First-principles data

Ge2PBr, sheet by DFT (PBEsol) (remark: doubtful) => hole mass (harmonic mean over directions) 0.430 m_e
SnZrSe₄ in I4̄, in the unit cell of SnGeSe₄ by GLLB-SC => computed band gap 1.97 eV
CuAu-ordered InGaSb₂ in P4̄m2 by WC => energy relative to the P3m1 structure -17.01 meV/atom
Sr₂ScNbO₆ in I4/m, +3% uniaxial deformation along [100], cell otherwise fixed by LAK => computed band gap 3.41 eV
Mn2BiCl in P3m1, at 3 GPa by revPBE (remark: doubtful: the gap is so narrow that the bands may be crossed or inverted) => computed smallest direct gap 0.093 eV
Cd₂SSe in P3m1, under biaxial strain of +3% in the (112̄0) plane by DFT (PBEsol) (remark: without LO-TO splitting) => top optical phonon 249 cm-1
In₃GaSe₄ in P3m1 by PBEsol+D3 (remark: doubtful: it includes the strain energy of another functional's geometry) => energy of formation -0.49 eV/atom
MgHfO₃ in P4mm by MACE-MPA-0+D3(BJ) (machine-learned potential) => volume 13.9 Å³/atom
Li₂TaVO₆ in R3, in the unit cell of Li₂TaNbO₆ by MACE-MPA-0 (machine-learned potential) => lowest optical phonon at the zone centre (negative if imaginary) 131.0 cm⁻¹
Co₂Pt₂GaGe in P6̄m2 by MACE-MPA-0 (machine-learned potential) => energy of formation -0.23 eV/atom
Li2MnN2 in P-3m1 by DFT (r2SCAN) (remark: without LO-TO splitting) => top optical phonon 688 cm-1
GeBiSbSe₄ in R3m, under biaxial strain of +0.75% in the (0001) plane by PET-OMat-S (machine-learned potential) (remark: doubtful: it relaxed to a cell whose proportions differ from the given one's by over 8%) => volume 25.9 Å³/atom